Calculated properties

Calculations on an O atom (bonded to 1 In, 1 Ga and 1 Zn; 3.14 Å from the defect) at an O vacancy (charge +2; the missing O was bonded to 3 In and 1 Ga; nearest metals In at 1.7 Å, Ga at 2.5 Å, In at 2.5 Å, In at 2.6 Å and Zn at 3.0 Å) in low-density a-InGaZnO4 model with ρ = 5.53 g·cm⁻³ with HSE06 on r2SCAN geometries (remark: such values missed their lab check; a learned potential made the glass; includes a lasting rearrangement of the glass) yield a ¹⁷O quadrupolar coupling constant C_Q of -5.17 MHz.